First-principles data

DFT-r2SCAN run on AlSiP3 [Pnma] (remark: the crystal is unstable) finished: energy release (−ΔE) on reactive uptake of O2 = 9.12 eV per molecule
DFT-r2SCAN run on Zr2AuBe2 [P4/mbm], species: O2 finished: energy release (−ΔE) on reactive uptake of O2 = 11.14 eV per molecule, relative mass taken up as O2 in the first step = 12.1 %
r2SCAN+rVV10 run on In2TeS4 [I-4] (remark: the crystal is unstable) finished: energy release (−ΔE) on reactive uptake of O2 = 4.28 eV per molecule
r2SCAN+rVV10 run on AlNaTe2 [I4/mcm] finished: energy release (−ΔE) on reactive uptake of O2 = 9.43 eV per molecule, relative mass taken up as O2 in the first step = 1.0 %
r2SCAN+rVV10 run on CuBeGaSe3 [Cm] (remark: the crystal is unstable) finished: energy release (−ΔE) on reactive uptake of O2 = 8.62 eV per molecule
DFT-r2SCAN run on ZnKAs [P63/mmc] finished: energy release (−ΔE) on reactive uptake of O2 = 5.62 eV per molecule, relative mass taken up as O2 in the first step = 16.8 %
r2SCAN+rVV10 run on ZrAg3Te4 [P-43m] (remark: the crystal is unstable) finished: energy release (−ΔE) on reactive uptake of O2 = 12.30 eV per molecule
DFT-r2SCAN run on orthorhombic MgSiN2 [Pna21] finished: energy release (−ΔE) on reactive uptake of O2 = 6.92 eV per molecule, relative mass taken up as O2 in the first step = 19.9 %
r2SCAN+rVV10 run on Bi2TeS2 [R3m] (remark: the crystal is unstable) finished: energy release (−ΔE) on reactive uptake of O2 = 4.16 eV per molecule
DFT-r2SCAN run on Ni5Co2 [C2/m], species: O2 finished: energy release (−ΔE) on reactive uptake of O2 = 4.71 eV per molecule, relative mass taken up as O2 in the first step = 7.1 %
HSEsol run on BiSbTe [P3m1] (remark: the crystal is unstable) finished: energy release (−ΔE) on reactive uptake of O2 = 4.47 eV per molecule
DFT-r2SCAN run on GaBeTa4 [P4/mcc], species: O2 finished: energy release (−ΔE) on reactive uptake of O2 = 10.21 eV per molecule, relative mass taken up as O2 in the first step = 2.0 %
r2SCAN+rVV10 run on NaZn2GaSe4 [I-42m] (remark: the crystal is unstable) finished: energy release (−ΔE) on reactive uptake of O2 = 5.32 eV per molecule